First-principles data

amorphous InGaZnO$_4$ with a low mass density of 4.75 g cm⁻³, O atom (bonded to 1 In, 1 Ga and 1 Zn; 3.06 Å from the defect) at interstitial H (charge -1; as a hydroxyl; nearest metals Ga at 2.4 Å, Zn at 2.6 Å, In at 2.6 Å, Ga at 3.0 Å and Ga at 3.1 Å) | LAK on r2SCAN geometries (remark: such values missed their lab check; a learned potential made the glass; metals trap two of the electrons, and in HSE06 such forms are almost never as stable as charge +1; includes a lasting rearrangement of the glass) | electric quadrupole coupling constant C_Q of the O-17 nucleus 3.65 MHz